rock-salt ZnO co-doped with 25 at.% Li and 25 at.% Sc (cation basis) (cell and ions relaxed to zero stress, single Zn24Li12Sc12O48 SQS cell) was studied in DFT-PBEsol (remark: the same calculation in r2SCAN+rVV10 missed its lab check), where its energy relative to the wurtzite phase equals -82.5 meV per formula unit.

CaIr2B2 (Fddd, no. 70) (r2SCAN-relaxed structure, a < b < c) was studied in LAK, where its ballistic conductance per area (across the (111) plane) equals 0.179 ×10¹⁵ S/m².

AlHCl2(ads) on RuAl(100) with Al termination was studied in detailed balance with unit sticking on optB88-vdW//rev-vdW-DF2 (remark: the same calculation in rev-vdW-DF2 missed its lab check on binding energies), where its log10 of the desorption rate constant in s⁻¹ (200 °C) equals -8.5, its log10 of the desorption rate constant in s⁻¹ (300 °C) equals -4.0 and its log10 of the desorption rate constant in s⁻¹ (400 °C) equals -0.9.

Within transition-state theory on optB88-vdW//r2SCAN+rVV10, the reaction [C3H8N]* + HfCp(NMe2)3 → NMe2* + [C3H8N]Hf(C5H5)(NMe2)2* (HfCp(NMe2)3 = (cyclopentadienyl)tris(dimethylamido)hafnium) at a full inhibitor layer of trimethylamine (bound by NMe3 → C3H8N* + ½ H2; 3.2 per nm²) on bare Ru(0001) (1.57 nm² cell, gas at 10 Pa) (remark: not checked against measurements; an unconfirmed saddle; the product can fall back, so it assumes a further step that takes 1 s; with estimated vibrations) is found to have a log10 of the net rate per site in s⁻¹, ignoring competing reactions (150 °C) of -24.6, a log10 of the net rate per site in s⁻¹, ignoring competing reactions (250 °C) of -23.9 and a log10 of the net rate per site in s⁻¹, ignoring competing reactions (350 °C) of -23.3.

Within r2SCAN-D4//ωB97X-D3(BJ), the gas-phase reaction Hf(CH3O)3Cp + Si(O)(OSiH3)2 → Hf(OSi(OCH3)(OSiH3)2)(CH3O)2Cp (second reactant: a molecular model of a silanone, which is an Si=O; surface modeled: silica) (remark: not checked against measurements) is found to have a reaction enthalpy at 298 K of -334.1 kJ/mol.

Within ωB97M-V/C-PCM//B3LYP-D4 with no outer waters, the aqueous equilibrium [Fe(CN)5(H2O)]²⁻ + CN⁻ ⇌ [Fe(CN)6]³⁻ + H2O (ligand, in any protonation state: cyanide) (remark: the same calculation in ωB97M-V/SMD missed its lab check; a species' energy may be somewhat high, as it was relaxed in another filling of its open shell) is found to have a log10 of the binding constant at 25 °C of 10.3.

Within TASK, interstitial O atom in the vicinity of the a-HfO2/a-InGaZnO4 interface (0.5 Å into the amorphous HfO2 from interface 1, bonded to 1 O + 1 Zn at charge +2, bonded to 1 Hf + 1 In + 1 Zn at charge -2) (remark: one site in one model; a broken-symmetry spin state; its depth differs with its charge; the same calculation in HSE06 missed its lab check) is found to have an effective correlation energy U (charge +1) of 0.18 eV.

the dissociative (e,2e) reaction of gas-phase C2F5CN leading to neutral CF3CFCN and the F⁺ ion (parent molecule: pentafluoropropionitrile) was studied in PBE0-D3(BJ)//ωB97X-D3(BJ), where its thermochemical threshold energy at 0 K equals 21.73 eV.

Ti at the coincidence interface of Rh(111) with β-Si3N4(0001) (one solute atom per 1.56 nm², matched at 25:3 surface cells, rotated by 30°, Si3N4 strained by 2% and 2%) was studied in DFT-r2SCAN (remark: this method missed its lab check; an idealized interface, with no sites tried inside the Si3N4; the host has moments that may be an artifact; includes a transfer of charge that parted faces wouldn't have), where its Rice-Wang change in the work of separation per solute atom (negative if embrittling) (solute on the Si3N4 fracture surface) equals 1.90 eV and its change in the work of separation per area (solute on the Si3N4 fracture surface) equals 0.19 J/m².

Within DFT-r2SCAN, Cu_Hf in monoclinic HfO2 (total spin moment of 1 μB in the -2 charge state and 0 μB in the -3 charge state) (remark: such barriers missed their lab check, and real ones can be far lower) is found to have a classical capture barrier from the configuration-coordinate curves (electron capture at charge -2) of 0.01 eV and a Marcus capture barrier (electron capture at charge -2) of 0.00 eV.

Within LAK on r2SCAN geometries, an O atom (bonded to 1 In, 1 Ga and 2 Zn; 3.16 Å from the defect) at an O vacancy holding one H (charge -1; as H on metal; the missing O was bonded to 1 In and 2 Zn; nearest metals Zn at 1.9 Å, In at 2.2 Å, Zn at 2.4 Å, Ga at 3.0 Å and Zn at 3.5 Å) in a-InGaZnO4 (remark: such values missed their lab check; a learned potential made the glass; metals trap two of the electrons, and in HSE06 such forms are almost never as stable as charge +1) is found to have a quadrupole coupling C_Q of ¹⁷O of -2.50 MHz.

the gas-phase reaction Al(CH3CH(CH2)CH3)2I → AlH(CH3CH(CH2)CH3)I + CH3C(CH2)CH3 was studied in optB88-vdW//PBE0-D3(BJ) (remark: the same calculation in ωB97M-V missed its lab check), where its reaction enthalpy at 298 K equals 99.5 kJ/mol.

Within HISS, Cd on Ga's site next to Si on Ga's site in wurtzite GaN (P63mc) (net spin 1 μB at charge +1 and 0 μB at charge 0) (remark: such values missed their lab check) is found to have a vertical emission energy if radiative (electron capture at charge +1) of 2.99 eV and a vertical photoionization energy (hole release from charge +1) of 1.07 eV.

Within DFT (LDA), polar o-Hf0.5Zr0.5O2 with 3.12% of the cations replaced by Si (zero external stress, single Zr16Hf15SiO64 SQS cell, concerted ferroelectric switching by O migration across the cation layers via Pbcm) (remark: the same calculation in r2SCAN+rVV10 missed its lab check; real films switch at far lower fields) is found to have an intrinsic coercive field from the path's steepest slope (forward) of 22.8 MV/cm and an intrinsic coercive field from the path's steepest slope (backward) of 19.7 MV/cm.

the transition state of the gas-phase silylation NbF5 + Si2H6 → Nb(SiH3)F4 + SiH3F (singlet path) was studied in ωB97X-D3(BJ), where its Si-F distance (forming bond) equals 1.70 Å and its Si-F Mayer bond order (forming bond) equals 0.77.

Zn on C's site in C (Fd-3m) (charge -2) was studied in DFT-HSE06 (remark: from a small supercell, whose images affect the defect strongly), where its on-site force constant of Zn (in any direction) equals 38.5 eV/Å².

Within HSE06 on r2SCAN geometries, a Ga atom (bonded to 3 O and 1 H; to 4 O without the defect; 1.73 Å from the defect) at an O vacancy holding one H (charge +1; as H on metal; the missing O was bonded to 3 Ga; nearest metals Ga at 1.7 Å, Ga at 2.0 Å, Ga at 2.7 Å, Zn at 3.2 Å and Zn at 3.2 Å) in amorphous Ga-Zn mixed oxide with a molar Ga-to-Zn ratio of 1:1 (remark: such values missed their lab check; a learned potential made the glass) is found to have a quadrupole coupling C_Q of ⁷¹Ga of 25.8 MHz.

An O atom (neighbours In at 2.09 Å (which has 5 O), In at 2.11 Å (5 O), In at 2.15 Å (5 O); 1.93 Å from the defect) at an O vacancy (charge +2; the missing O was bonded to 4 In; nearest metals In at 2.1 Å, In at 2.4 Å, In at 2.5 Å, In at 2.6 Å and Zn at 3.7 Å) in amorphous In-Ga-Zn-O (In:Ga:Zn = 5:1:3) (broadening width 1 eV, energies corrected to reproduce the experimental peak in ZnO) was studied in r2SCAN with half a core hole (remark: such values missed their lab check; a learned potential made the glass), where its onset of the O K-edge absorption (where the cross-section reaches 0.25 Mb) equals 530.90 eV, its centroid of the O K-edge absorption (over 528 to 548 eV) equals 538.20 eV, its peak energy of the O K-edge absorption (1st of 3 peaks) equals 533.1 eV, its peak energy of the O K-edge absorption (2nd of 3 peaks) equals 536.3 eV and its peak energy of the O K-edge absorption (3rd of 3 peaks) equals 540.4 eV.

Within transition-state theory on rev-vdW-DF2//r2SCAN+rVV10, the reaction NH2* + BuSH → SBu* + NH3 (BuSH = butanethiol) on NH2/NH-terminated amorphous Si3N4 (4.3 NH2/nm², 4.3 NH/nm²) (surface cell area 1.16 nm², p = 10 Pa) (remark: this method missed its lab check on sticking probabilities; its edge-sharing tetrahedra may be unusually reactive; one patch of a glass that a learned potential made; the slab has a lower form) is found to have a Arrhenius activation energy of the reaction from the adsorbed state (250 °C) of 1.02 eV, a log10 of the rate constant of the reaction from the adsorbed state in s⁻¹ (250 °C) of 1.7, a log10 of the reverse rate constant in s⁻¹ (250 °C) of 1.5 and a log10 of the reaction probability per collision (250 °C) of -9.8.

Within r2SCAN on r2SCAN+rVV10 geometries, a Cl atom (bonded to Mo, and to 3 Mo of the surface; one of 2 alike) of intact adsorbed MoCl5 on bare Mo(110) (coverage 0.89 per nm²) (remark: may be in another magnetic state; at best metastable, as a reacted form is lower) is found to have a Bader charge of Cl (ground state) of -0.62 e, a Bader charge of Cl (with the core hole, counting its charge) of -0.10 e and an adsorbate's gain of Bader electrons with the core hole (which overstates the charge transfer) of 0.62.

Within DFT-r2SCAN, an O atom (bonded to 2 In and 1 Ga; 3.99 Å from the defect) at an O vacancy holding two H (charge 0; as two H on metals; the missing O was bonded to 1 In and 3 Zn; nearest metals Zn at 1.9 Å, Zn at 1.9 Å, In at 2.1 Å, Zn at 2.2 Å and In at 3.6 Å) in amorphous In-Ga-Zn-O (In:Ga:Zn = 5:1:6) (remark: such values missed their lab check; a learned potential made the glass) is found to have a quadrupole coupling C_Q of ¹⁷O of 2.65 MHz and a field-gradient asymmetry η of 0.83.

Within B2GP-PLYP-D3(BJ)//ωB97X-D3(BJ), the gas-phase ion-pair formation e⁻ + TiEtCl3 → TiEtCl2⁺ + Cl⁻ + e⁻ (remark: not checked against measurements) is found to have a thermochemical threshold energy at 0 K of 8.33 eV.

Within DFT-PBEsol, a lone rhodium adatom at a B step on Rh(111) whose edge has nickel in every second site (remark: functionals disagree on its spin; the added element's arrangement is assumed) is found to have a distance to the nearest Rh atom (at the step's foot) of 2.49 Å, a Bader charge (at the step's foot) of -0.04 e and a magnitude of its Hirshfeld spin moment (at the step's foot) of 0.00 μB.

Within PBE0-D3(BJ)//ωB97X-D3(BJ), gaseous Mo(NtBu)(NH2) (name: amido(tert-butylimido)molybdenum) (remark: not checked against measurements) is found to have a vertical ionization energy of 7.28 eV, an adiabatic ionization energy of 6.52 eV, a vertical electron affinity of 0.51 eV, an adiabatic electron affinity of 0.59 eV and an anion vertical detachment energy of 0.59 eV.

Within PBEsol ΔSCF on r2SCAN+rVV10 geometries, an O atom (in CO; bonded to C) of reacted CoCp(CO)2 (split into C5H5Co (on Si and Ti), CO (on Ti) and CO (on Si and Ti)) on bare C54-TiSi2(001) (coverage 0.64 per nm²) (remark: not checked against measurements; the thin slab distorts; the surface is metastable, as it has a lower form; other products may be lower) is found to have a core-level O 1s binding-energy shift (relative to O bonded to C in gaseous CoCp(CO)2, after adding the adsorbate-free surface's work function) of -3.02 eV.

Within LAK on r2SCAN geometries, a Ga atom (bonded to 4 O at 1.81 to 1.90 Å) in amorphous In-Ga-Zn oxide (In:Ga:Zn = 1:3:6) (defect-free, quenched sample 4) (remark: such values missed their lab check; a learned potential made the glass) is found to have a quadrupole coupling C_Q of ⁷¹Ga of -14.4 MHz.

SiGe (F-43m) with Sn on 6.25% of the Ge sites (1.5×10²¹ cm⁻³) (ordered alloy, periodic array of neutral dopants, at the undoped r2SCAN lattice, no spin-orbit coupling) was studied in HSE06 on r2SCAN geometries (remark: not checked against measurements), where its number of free carriers per dopant in the host's bands equals 0.00, its calculated band gap of the undoped host equals 1.091 eV and its calculated gap between the doped cell's filled and empty bands (at the sampled k-points) equals 1.049 eV.

the aqueous cleavage of the Ta-N bond of TaO(OH)2-NHTaO(OH)2 (a cluster model of the oxidised surface of a nitride of Ta) by HF (3 further explicit waters, etchant at 1 mol/L, a path on which the metal first binds the new group) was studied in LC-ωPBE-D3(BJ)/SMD//B3LYP-D4 (remark: this method missed its lab check; includes the metal's uptake of water; the metal may hold too few waters; forms with a further bridge, which can be much lower, were left out), where its Gibbs energy of the reactant complex relative to the separated reactants (25 °C) equals -97.4 kJ/mol, its Gibbs energy of the first transition state relative to the separated reactants (Ta-F forms and H transfer, 25 °C) equals 26.7 kJ/mol, its Gibbs energy of the intermediate relative to the separated reactants (with the bond whole and a new group other than water on the metal, 25 °C) equals -84.2 kJ/mol, its Gibbs energy of the second transition state relative to the separated reactants (Ta-N breaks, 25 °C) equals 57.1 kJ/mol and its Gibbs energy of the product complex relative to the separated reactants (25 °C) equals -194.6 kJ/mol.

the gas-phase dissociative ionization e⁻ + Zr(NMe2)(OH)3 → Zr(NMe2)(OH)2⁺ + OH + 2 e⁻ was studied in PBE0-D3(BJ)//ωB97X-D3(BJ) (remark: not checked against measurements), where its thermochemical threshold energy at 0 K equals 11.03 eV.

Within r2SCAN ΔSCF on r2SCAN+rVV10 geometries, a C atom (in C12H15HfO; bonded to H, 2 C and Hf; one of 8 alike) of the adsorbed product of the step O-Hf(MeCp)2(OMe)* + H2O + H2O → O-Hf(MeCp)2(OH)* + MeOH + H2O (earlier: Hf(MeCp)2Me(OMe) binds at O-H and loses Me as CH4) on α-cristobalite SiO2 (101) with silanol number αOH = 4.9 nm⁻² (single silanols) (surface coverage 0.61 nm⁻²) (remark: its lab check passed, but had no case like this; the product may have lower forms) is found to have a core-level C 1s binding energy (from the vacuum level of the adsorbate-free surface, calibrated to one measured line) of 290.23 eV.

the reaction AsFCl2⁺(g) → AsCl2(g) + F⁺(g) was studied in ωB97M-V//ωB97X-D3(BJ) (remark: not checked against measurements), where its dissociation energy at 0 K equals 11.11 eV.

diffusion of the Ti self-interstitial along the coincidence interface of C54 TiSi2(001) with Ru(0001) (matched at 1:3 surface cells, rotated by 29.9°, Ru strained by 2% and 1.4%, with a the shortest axis and c the longest) was studied in DFT-r2SCAN (remark: this method missed its lab check; an idealized interface; metastable, as the host can rebuild around the defect; the defect's lowest form includes an antisite, and might come apart; a path might leave an antisite behind), where its migration barrier (along [110]) equals 1.92 eV, its migration barrier (in the plane, perpendicular to [110]) equals 1.92 eV, its migration barrier in the easiest direction minus the bulk's equals 0.84 eV and its migration barrier in the easiest direction minus the bulk's, plus the segregation energy equals 0.25 eV.